Calculated properties

At the r²SCAN+U level, AgFNiO$_4$S (P$\bar{1}$) shows a largest spin moment within a sphere of 1.72 μB.
At the r²SCAN level, AlCCrTi (P6$_3$mc) shows a largest spin moment within a sphere of 1.30 μB and a best other order less best altermagnet of -27 meV per magnetic atom.
According to r²SCAN+U, NiO$_6$Pd$_2$Rb$_2$ (C2/m) has a largest spin moment within a sphere of 1.69 μB.
According to r²SCAN+rVV10, Cr$_3$MoSe$_8$ (Pm) has a largest spin moment within a sphere of 2.17 μB.
According to r²SCAN+U, FeO$_3$Ti (Cc) has a largest spin moment within a sphere of 3.40 μB, a mean spin splitting in the top 1 eV of filled states of 0.019 eV, a mean spin splitting in the bottom 1 eV of empty states of 0.029 eV and a best other order less best altermagnet of 1.7 meV per magnetic atom. As measured, FeO3Ti (R-3) has an ordered moment of 4 μB (for Fe, approximate, neutron diffraction).
At the r²SCAN level, CsMnH3 (P63/mmc) shows a largest spin moment within a sphere of 3.56 μB and a best other order less best altermagnet of -1.7 meV per magnetic atom.
At the r²SCAN level, LaCo2Zn3 (Pmma) shows a largest spin moment within a sphere of 1.60 μB.
At the r²SCAN level, FrSeF6 (R-3m) shows a largest spin moment within a sphere of 0.16 μB.
At the r²SCAN level, CaMnGa4 (Pmma) shows a largest spin moment within a sphere of 2.81 μB.
At the r²SCAN level, Ni2Cu (I4/mmm) shows a largest spin moment within a sphere of 0.72 μB.
According to r²SCAN+U+rVV10, belloite (ClCuHO) has a largest spin moment within a sphere of 0.70 μB and a best other order less best altermagnet of -0.8 meV per magnetic atom.
At the r²SCAN level, Al$_2$Y$_{13}$ (P$\bar{1}$) shows a largest spin moment within a sphere of 0.20 μB.
At the r²SCAN+rVV10 level, MnO$_8$Tc$_2$ (C2/m) shows a largest spin moment within a sphere of 3.97 μB.
At the r²SCAN level, FeGaPt$_6$ (P4/mmm) shows a largest spin moment within a sphere of 3.64 μB.
According to r²SCAN, CoPd$_2$Ta (Amm2) has a largest spin moment within a sphere of 1.51 μB and a best other order less best altermagnet of -30 meV per magnetic atom.
At the r²SCAN level, Co2ZrIn (P63/mmc) shows a largest spin moment within a sphere of 1.44 μB and a best other order less best altermagnet of -114 meV per magnetic atom.